Calculated properties

r2SCAN on HSE06 geometries run on wurtzite AlN [P63mc], Ga on Al's site next to S on N's site, charge 0, spin 1/2, about Cs symmetry, nucleus: N with 4 Al at 1.86 to 1.90 Å, 3.21 Å from the atom with the most spin finished: ¹⁴N quadrupole coupling constant e²qQ/h = -0.18 MHz, net spin within the atom's Voronoi cell = 0.047 electrons
r2SCAN on HSE06 geometries run on h-BN [P63/mmc], B on N's site next to Si on B's site, at the measured lattice, charge 0, spin 1/2, about Cs symmetry, nucleus: N with 2 B at 1.43 to 1.45 Å and 1 Si at 1.66 Å, 3.01 Å from the atom with the most spin, mean of 2 alike finished: ¹⁴N quadrupole coupling constant e²qQ/h = -0.90 MHz, net spin within the atom's Voronoi cell = 0.011 electrons